Computed values

## CaGa2Br5Cl (space group Pnma, orthorhombic)
HSE results
calculated smallest valence-to-conduction band separation at the same k-point: 4.55 eV

## arsenious acid (H3AsO3) (space group P-3, trigonal)
r²SCAN+rVV10 results
calculated smallest valence-to-conduction band separation at the same k-point: 5.20 eV

## LaAsS (space group Pnma, orthorhombic)
r²SCAN results
calculated smallest valence-to-conduction band separation at the same k-point: 0.49 eV

## Li2CrO4 (space group Cmcm)
HSE results
calculated smallest valence-to-conduction band separation at the same k-point: 3.88 eV

## RaBaZnN2 (space group P4/mmm, tetragonal)
HSE results
calculated smallest valence-to-conduction band separation at the same k-point: 1.10 eV
calculated Eg^SOC: 0.84 eV

## CsSiI3 (space group R3m, rhombohedral)
HSE results
calculated smallest valence-to-conduction band separation at the same k-point: 0.67 eV

## spinel magnesium indate
HSE results
calculated smallest valence-to-conduction band separation at the same k-point: 3.54 eV

## Bi2ZrS5 (space group C2/m, monoclinic)
r²SCAN+rVV10 results
calculated smallest valence-to-conduction band separation at the same k-point: 1.12 eV

## Ca2AgPI2 (space group P6_3/mmc, hexagonal)
r²SCAN+rVV10 results
calculated smallest valence-to-conduction band separation at the same k-point: 1.30 eV

## LiMnAs (space group R-3m)
HSE results
calculated smallest valence-to-conduction band separation at the same k-point: 2.15 eV

## TlF (space group I41/amd)
HSE results
calculated smallest valence-to-conduction band separation at the same k-point: 3.24 eV

## CsSbAsF7 (space group P-1, triclinic)
r²SCAN results
calculated smallest valence-to-conduction band separation at the same k-point: 5.19 eV

## BaGe(AsO4)2 (space group C2/m)
HSE results
calculated smallest valence-to-conduction band separation at the same k-point: 5.17 eV

## Rb2CuScBr6 (space group Fm-3m, cubic)
HSE results
calculated smallest valence-to-conduction band separation at the same k-point: 3.60 eV

## Sr2FeH5F (space group I4mm, tetragonal)
HSE results
calculated smallest valence-to-conduction band separation at the same k-point: 4.06 eV

## alpha-boric oxide (space group P3_121, trigonal)
HSE results
calculated smallest valence-to-conduction band separation at the same k-point: 8.71 eV

## CsRbCa2F6 (space group Fm-3m)
HSE results
calculated smallest valence-to-conduction band separation at the same k-point: 9.03 eV

## La5LuF18 (space group P1, triclinic)
HSE results
calculated smallest valence-to-conduction band separation at the same k-point: 9.77 eV

## Ba2CdTe3 (space group Pnma, orthorhombic)
HSE results
calculated smallest valence-to-conduction band separation at the same k-point: 2.16 eV

## Cd2OF2 (space group Cc, monoclinic)
HSE results
calculated smallest valence-to-conduction band separation at the same k-point: 2.74 eV

## MgBeGeSe4 (space group I-4, tetragonal)
HSE results
calculated smallest valence-to-conduction band separation at the same k-point: 2.82 eV

## BaSrInNbO6 (space group F-43m, cubic)
r²SCAN results
calculated smallest valence-to-conduction band separation at the same k-point: 4.16 eV

## SbOBr (space group Pnma)
r²SCAN+D3 results
calculated smallest valence-to-conduction band separation at the same k-point: 2.06 eV

## SmInSe2 (space group R-3m, rhombohedral)
HSE results
remark: 4f levels left out
calculated smallest valence-to-conduction band separation at the same k-point: 1.91 eV

## CsInTiCl6 (space group F-43m, cubic)
HSE results
calculated smallest valence-to-conduction band separation at the same k-point: 2.02 eV

## CaTaVO6 (space group P1, triclinic)
r²SCAN+rVV10 results
calculated smallest valence-to-conduction band separation at the same k-point: 2.90 eV

## RbIn4Br5 (space group P4)
HSE results
calculated smallest valence-to-conduction band separation at the same k-point: 2.41 eV

## Tl3BiF6 (space group R3)
HSE results
calculated smallest valence-to-conduction band separation at the same k-point: 4.79 eV

## Ga2PHSe (space group P-3m1, trigonal)
rev-vdW-DF2 results
calculated smallest valence-to-conduction band separation at the same k-point: 1.13 eV

## TmAg2AsS4 (space group Cm, monoclinic)
r²SCAN+rVV10 results
remark: 4f levels left out
calculated smallest valence-to-conduction band separation at the same k-point: 0.46 eV

## Li2BeSbH (space group P3m1)
HSE results
calculated smallest valence-to-conduction band separation at the same k-point: 2.80 eV
volumetric mass density: 2.98 g/cm3
formation energy ΔEcp relative to the most competing phases: 95 meV/atom

## BeTh2O4Se (space group Pbcm)
HSE results
calculated smallest valence-to-conduction band separation at the same k-point: 4.21 eV
calculated Eg^SOC: 4.11 eV
volumetric mass density: 8.91 g/cm3
formation energy ΔEcp relative to the most competing phases: 71 meV/atom